First-principles data

o-hafnium oxide (Pca2<sub>1</sub>), substitutional scandium impurity at the hafnium site next to a substitutional zirconium impurity at the hafnium site (Sc<sub>Hf</sub>–Zr<sub>Hf</sub>) by DFT-r2SCAN -> binding energy (positive if they attract) (Sc_Hf(0) + Zr_Hf(0) → Sc_Hf–Zr_Hf(0)) 0.01 eV, binding energy (positive if they attract) (Sc_Hf(-1) + Zr_Hf(0) → Sc_Hf–Zr_Hf(-1)) 0.02 eV